DFT results

SnH4(11-1) surface in C2/c; r2SCAN+rVV10; surface energy γ 0.09 J/m²
KGe3Te4(010) surface in Cmmm; r2SCAN+rVV10; surface energy γ 0.14 J/m²
SrAg2SiS4(001) surface in I222; r2SCAN+rVV10; surface energy γ 0.56 J/m²
YNi4Si(130) surface in Cmmm, no spin; DFT-r2SCAN; surface energy γ 2.09 J/m²
Li4TaNb3O12(10-11) surface in R3; r2SCAN+rVV10; surface energy γ 1.38 J/m²
TaWMo in Fmm2, (001) surface; DFT-r2SCAN; surface energy γ 3.03 J/m²
TiV8W3(10-11) surface in P3m1; DFT-r2SCAN; surface energy γ 3.19 J/m²
Bi8In4Nb3TcO28(010) surface in P1; DFT-r2SCAN (remark: perhaps lowered by a distortion); surface energy γ 0.76 J/m²
ZnSiAsP(101) surface in I212121; DFT-r2SCAN; surface energy γ 0.95 J/m²
shandite-type Ni3In2Se2(0001) surface, no spin; DFT-r2SCAN; surface energy γ 0.46 J/m²
Hf2Cu2In in P42/mnm, (111) surface; DFT-r2SCAN; surface energy γ 1.93 J/m²
CuHg12Cd11O24(11-1) surface in C2/m; DFT-r2SCAN (remark: may be polar); surface energy γ 0.67 J/m²
Ti5O8(011) surface in P1; DFT-r2SCAN; surface energy γ 1.23 J/m²
Zn35MoO36(0001) surface in P3m1; DFT-r2SCAN; surface energy γ 1.11 J/m²
CsAu3Ga2(210) surface in Pnma; DFT-r2SCAN; surface energy γ 0.51 J/m²
NiPtF6(01-15) surface in R-3; r2SCAN+rVV10; surface energy γ 0.94 J/m²
Sc5SbTe5(010) surface in C2/m; DFT-r2SCAN; surface energy γ 0.36 J/m²
AgCuCdGeSe4(001) surface in I-4; r2SCAN+rVV10; surface energy γ 0.56 J/m²
Pd2Sb(110) surface in I4/mmm; DFT-r2SCAN; surface energy γ 0.71 J/m²
CaMg3Cu(010) surface in Cmmm; DFT-r2SCAN; surface energy γ 0.71 J/m²
Ti2ZnGa3(151) surface in Cmmm; DFT-r2SCAN; surface energy γ 1.59 J/m²
Cu2HgGeTe2S2 in C2, (111) surface; r2SCAN+rVV10; surface energy γ 0.52 J/m²
MgZn3Se4(001) surface in I-42m; r2SCAN+rVV10; surface energy γ 0.69 J/m²
Mg6Ag3Cd(100) surface in P21/m; DFT-r2SCAN; surface energy γ 0.89 J/m²
YIrGe2 in Immm, (101) surface; DFT-r2SCAN; surface energy γ 1.47 J/m²
VBe4(116) surface in I4/mmm; DFT-r2SCAN; surface energy γ 2.60 J/m²
CuAl2-type FeSn2(112) surface; DFT-r2SCAN; surface energy γ 0.82 J/m²
Sc2NiSi(111) surface in Fm-3m, no spin; r2SCAN+rVV10 (remark: perhaps lowered by a distortion); surface energy γ 1.46 J/m²
Er6MnBi2(0001) surface in P-62m; DFT-r2SCAN; surface energy γ 1.12 J/m²
perovskite LaPdO3(121) surface; DFT-r2SCAN; surface energy γ 1.05 J/m²
Ni2GeO4 in Fd-3m, (100) surface; r2SCAN+U+rVV10 (remark: may be polar); surface energy γ 1.94 J/m²
ZrPdAs(001) surface in Pmmn; DFT-r2SCAN; surface energy γ 1.43 J/m²